Computed values

Calculations on the neutral Ti vacancy in Ti₃Cu₂O in P4₁32 (24-atom host supercell, chemical potentials taken from the elemental phases) with HSE06 hybrid DFT (remark: doubtful: it includes the strain energy of another functional's geometry) yield a formation energy of 1.31 eV.

Calculations on Sb substituting for N in beta-TaNO in P21/c (1 in 16) with r2SCAN+SOC (remark: doubtful: it includes the strain energy of another functional's geometry) yield a substitution energy of 9.71 eV.